Simulation summary

Compound  Space group  System  lab value  Functional  Remark  Electron affinity [eV]
W3S5Se  -  neutral W-site vacancy (VW) (next to 5 S and 1 Se) in a sheet, simulation box of 27 atoms  -  DFT (PBE)  doubtful  5.11
w-BN  -  (11-20) slab, 7.7 Å slab  BN (cubic, F-43m): electron affinity = -0.3 eV  DFT (PBE)  -  2.65
M-type YTaO4  -  (0 1 0) slab, 16.6 Å slab  -  DFT (PBE)  -  3.54
α-quartz GeO2  -  (0001) slab, 5.7 Å slab  -  DFT (PBEsol)  -  6.06
SrCaSn  #62  (0 1 0) slab, 10.3 Å slab  -  DFT (PBE)  -  2.72
Ba2YTaO6  #225  (1 1 0) slab, 6.0 Å slab  -  DFT (PBE)  -  2.79
1T-HfS2  P-3m1  sheet, 1 layer  -  PBE+D3(BJ)  -  5.12
Ga3Al2P5  #160  (11-20) slab, 3.9 Å slab  -  PBE+D3  -  3.93